DFT results

Hg4PoTe3 (space group Pm-3m) was studied in SCAN (remark: doubtful: it includes the strain energy of another functional's geometry), where its excess enthalpy over a mechanical mixture of Fm$\bar{3}$m HgPo and Fm$\bar{3}$m HgTe equals 3.859 meV per atom.
Hg$_2$PoTe (space group P4/mmm, no. 123) was studied in RPA@r2SCAN, where its excess enthalpy over a mechanical mixture of Fm$\bar{3}$m HgPo and Fm$\bar{3}$m HgTe equals 20.93 meV per atom.